HfFeZn₂Ag₂ (space group Imm2), 1 + 1 superlattice; DFT (r2SCAN); bulk modulus: 122 GPa
MnFeNi₄GaSi (space group P4/mmm), 3 + 3 superlattice; DFT (r2SCAN) (remark: doubtful: it relaxed to a cell whose proportions differ from the given one's by over 8%); volume: 11.5 Å³/atom